Calculated properties

- I (C2), Te substituting for I (site 3 of 4), 1 in 24: LDA (remark: doubtful: it includes the strain energy of another functional's geometry) substitution energy 0.75 eV
- trigonal VCo2NiSi5 (P3m1, #156), substitutional indium on the silicon site (In(Si)) (site 1 of 5), 1 in 20: r2SCAN substitution energy 1.64 eV
- α-ThSi2-type LaGe2, substitutional arsenic on the germanium site (As(Ge)), 1 in 20: PET-OMat-S (machine-learned potential) substitution energy -0.33 eV
- tetragonal Mg2Ga5 (I4/mmm, #139), substitutional copper on the magnesium site (Cu(Mg)), 1 in 12: AM05 (remark: doubtful: it includes the strain energy of another functional's geometry) substitution energy 0.86 eV